crystal, symmetry, case, theory, V/N [A^3/atom]
Pt5Ag3, R-3m, -, GGA-PBEsol, 15.4
ordered LaP0.2Sb0.8, I4/mmm, "biaxial ε∥ = +3.6%, (001) plane", GGA-PBEsol, 34.3
SnPtS4, P-4m2, -, GGA-PBEsol, 21.6
Lu8AsP3Sb4, I4/mmm, -, r2SCAN+SOC, 24.8
elemental nitrogen (N), P-1, at a pressure of 3 GPa, r2SCAN+D3(BJ), 14.6
chalcopyrite-type zinc tin antimonide, -, under uniaxial strain of -1.5% in the [100] direction, PET-OMat-S (machine-learned potential), 32.7
WNi4Al3, I4/mmm, under uniaxial strain of -1% in the [001] direction, EAM (force field), 13.7
Mg4Zn2S3Te3, P3m1, -, GGA-PBEsol, 26.1
Mg2ScCd, I4/mmm, -, r2SCAN meta-GGA, 21.8
NICl6, P-421m, -, r2SCAN+D3(BJ), 28.4
WSb2, Pa-3, -, LAK, 25.9
rubidium orthosilicate (Rb4SiO4), P-1, under uniaxial strain of -1% in the [100] direction, MACE-MPA-0 (machine-learned potential), 20.8
In5CN4, I4/m, -, CHGNet 0.3.0 (machine-learned potential), 13.7
perfluoromethane (CF4), C2/c, at a pressure of 8 GPa, HSE06+D3, 9.5
La2LuScO6, P-6m2, -, GGA-PBEsol, 19.0
Nb2Sn3SSe9, P3m1, "biaxial ε∥ = +1.5%, (0001) plane", rev-vdW-DF2, 24.5